First-principles data

| Formula | Case | Functional | Remark | Mean initial-state O 1s core-level shift (CLS) in binding energy vs. the same atoms without the defect [eV] |
|---|---|---|---|---|
| low-density amorphous InGaZnO4 (5.53 g/cm³) | 13 O atoms (those within 4 Å of the defect) at an O vacancy holding one H (charge +1; as H on metal; the missing O was bonded to 2 In and 1 Ga; nearest metals Ga at 2.0 Å, In at 2.1 Å, In at 2.7 Å, Ga at 3.0 Å and Zn at 3.3 Å) | DFT-r2SCAN | not checked against measurements; a learned potential made the glass; without the cell's charged background, about 0.2 eV higher per unit of positive charge | 0.19 |